| Compound | Symmetry | Functional | Result |
|---|---|---|---|
| Mn2TaO6 | Cmmm | r2SCAN+U | D_calc 6.78 g/cc; energy above the convex hull of competing phases 27 meV atom⁻¹; density of states at the Fermi energy 0.13 per eV per atom |
| ScAl(BO3)2 | R-3 | r2SCAN meta-GGA | D_calc 3.53 g/cc; energy above the convex hull of competing phases 2 meV atom⁻¹; atomisation energy per atom 6.82 eV/atom |